Compound; Symmetry; System; Theory; Remark; ⁶⁷Zn isotropic hyperfine interaction A_iso [MHz]; Axial component (A∥ − A_iso)/2 of the ⁶⁷Zn hyperfine tensor [MHz]
w-aluminum nitride; -; zinc–calcium complex (Zn_Al–Ca_Al), charge +1, spin 3/2, about Cs symmetry, nucleus: Zn with 4 N at 1.97 to 2.07 Å, part of the defect, 3.96 Å from the atom with the most spin; DD-PBE0 on HSE06 geometries; "a state with opposed spins is lower; the ground state is unsure; the isotropic part lacks core polarization"; -13.1; 2.13
argutite (germania); -; zinc at the germanium position, charge -1, spin 1/2, about D2h symmetry, nucleus: Zn with 6 O at 1.95 to 2.02 Å, part of the defect and with the most spin; DD-PBE0 on HSE06 geometries; the isotropic part lacks core polarization; -70.3; -25.4
wurtzite zinc oxide; -; tin–magnesium complex (Sn_Zn–Mg_Zn), charge +1, spin 1/2, about Cs symmetry, nucleus: Zn with 4 O at 1.94 to 2.04 Å, 3.31 Å from the atom with the most spin, mean of 2 alike; HSE06; "probably depends on the cell's size; the isotropic part lacks core polarization"; 18.3; 0.26
corundum (aluminum oxide); -; zinc–lanthanum complex (Zn_Al–La_Al), charge 0, spin 1/2, about C1 symmetry, nucleus: Zn with 4 O at 1.88 to 2.06 Å, part of the defect, 2.43 Å from the atom with the most spin; PBEsol on HSE06 geometries; the isotropic part lacks core polarization; -6.54; -1.69
β-Ga2O3; C2/m; S on O's site next to Zn on Ga's site, charge 0, spin 1/2, on the Ga site with 4 O at a mean 1.84 Å and the O site with 3 Ga at a mean 1.91 Å, about Cs symmetry, nucleus: Zn with 3 O at 1.87 to 1.89 Å and 1 S at 2.31 Å, part of the defect, 2.31 Å from the atom with the most spin; r²SCAN on HSE06 geometries; "this charge is never the stable one; the isotropic part lacks core polarization"; -18.2; 3.58
IGZO; P2/m, monoclinic; zinc–lithium complex (Zn_Ga–Li_Zn), Ga and Zn ordered in rows, charge +1, spin 3/2, about C1 symmetry, nucleus: Zn with 5 O at 1.94 to 2.20 Å, part of the defect, 5.18 Å from the atom with the most spin; r²SCAN on HSE06 geometries; the isotropic part lacks core polarization; -10.0; 0.96
bixbyite In2O3; Ia-3; N on O's site next to Zn on In's site, charge +1, spin 1/2, on the In site with 6 O at a mean 2.19 Å, about C1 symmetry, nucleus: Zn with 5 O at 2.02 to 2.15 Å, part of the defect, 2.34 Å from the atom with the most spin; HSE06; the isotropic part lacks core polarization; -23.8; -1.91